First-principles data

[r2SCAN meta-GGA] NaSbF6 [Fm-3m], (110) surface, ending in 2 F over NaSbF2: filled surface states above valence top = 0.70 eV, tensile surface stress averaged over directions = 0.1 N/m
[r²SCAN+rVV10 with HSE06 band edges] AgHg2AlSe4 [I-42m], Se vacancy (remark: further charges may be stable): transition level above valence band (+2/0) = 0.42 eV, transition level below conduction band (+2/0) = 0.57 eV
[r2SCAN meta-GGA] Fe0.25Cd0.75Pt [P4/mmm], randomly substituted solid solution: mean sizes of spin moments in atomic spheres (Fe) = 3.45 μB, mean sizes of spin moments in atomic spheres (Pt) = 0.13 μB
[r2SCAN meta-GGA] intermetallic Ta6MoIr (1 0 1) surface [I4/mmm], top layer Ta, then Ir: work function = 3.97 eV
[r²SCAN with HSE06 band edges] MgSrSbF [P4/nmm], vacant fluorine site (Va_{F}): zero phonon line (hole capture at charge 0) = 1.23 eV, relaxation energy (hole capture at charge 0) = 0.56 eV, mean phonon energy (hole capture at charge 0) = 19 meV, lower bound on the Huang Rhys factor (hole capture at charge 0) = 28.9, classical barrier to nonradiative capture (hole capture at charge 0) = 0.20 eV, emission peak if radiative (hole capture at charge 0) = 0.67 eV
[HSE06 hybrid DFT] ZnInGaO4 [R3m], Bi on In's site (remark: further charges may be stable): transition level above valence band (+2/+1) = 1.46 eV, transition level below conduction band (+2/+1) = 1.57 eV, transition level above valence band (+1/0) = 1.53 eV, transition level below conduction band (+1/0) = 1.50 eV
[HSE06 hybrid DFT] beta-selenium dioxide (1 0 0) surface, top layer a half layer of SeO, then O, from the bulk band edges: ionization potential = 8.02 eV
[r2SCAN meta-GGA] YbCoC2 (ytterbium cobalt carbide) [Amm2], (0 1 1) slab, top layer Yb, then C: work function = 1.85 eV
[r²SCAN with HSE06 band edges] Ba3W2O9 (barium tungsten oxide) [R-3c], substitutional promethium impurity at the barium site (Pm_{Ba}) (remark: 4f levels left out): transition level above valence band (+1/0) = 3.81 eV, transition level below conduction band (+1/0) = 1.20 eV
[r2SCAN meta-GGA] TaON [C2/m]: cohesive energy with spin-orbit coupling = 7.18 eV/atom
[r²SCAN+rVV10 with HSE06 band edges] BaCaZnP2 (barium calcium zinc phosphide) [Cmc21], substitutional iron impurity at the zinc site (Fe_{Zn}): unpaired electrons (charge +1) = 5, unpaired electrons (charge 0) = 4, unpaired electrons (charge -1) = 3
[HSE06 hybrid DFT] omeiite (OsAs2) [Pnnm], (1 0 1) slab, top layer As, then Os, from the bulk band edges: ionization potential = 5.19 eV
[r²SCAN+rVV10 with HSE06 band edges] LaYTe3 (lanthanum yttrium telluride) [Cmcm], vacant tellurium site (Va_{Te}), at (0, 0.35, 0.56), Wyckoff 8f, defect E_form minimized over allowed chemical potentials (remark: further charges may be stable): formation energy with Fermi level at valence band top (charge +2) = 0.54 eV, formation energy with Fermi level at valence band top (charge +1) = 1.02 eV, formation energy with Fermi level at valence band top (charge 0) = 1.57 eV
[r2SCAN meta-GGA] CsCl-type HgLa (1 1 0) surface [Pm-3m], top layer HgLa, then HgLa: outer atoms move out from slab middle (La) = 0.04 Å, outer atoms move out from slab middle (Hg) = -0.19 Å
[r²SCAN+rVV10] intermetallic Ba2SrPt [Cmcm]: theoretical band gap with spin-orbit coupling = 0.00 eV
[r²SCAN with HSE06 band edges] Au3SbS3 [R3c], substitutional chlorine impurity at the sulfur site (Cl_{S}): unpaired electrons (charge +1) = 0.00, unpaired electrons (charge 0) = 1, unpaired electrons (charge -1) = 0.00